Computed values

When Cr2AuN (Pmmn) is calculated with r²SCAN (remark: not the ground state; doubtful), the mean density of states in a window of roughly ±0.2 eV centred on E$_F$ is 0.828 states/eV per atom.

When Lu$_2$WMo (No. 99) (-3% biaxial strain in the (100) plane) is calculated with LDA, the mean density of states in a window of roughly ±0.2 eV centred on E$_F$ is 0.847 states/eV per atom and the mean carrier speed at the Fermi energy is 3.425 10⁵ m/s.